| Crystal | Space group | Functional | Undoped conductivity over relaxation time (900 K) [×10¹⁸ per Ω m s] |
|---|---|---|---|
| tetragonal La₅AgS₈ | I-4 | r2SCAN + spin-orbit coupling | 7.1e-05 |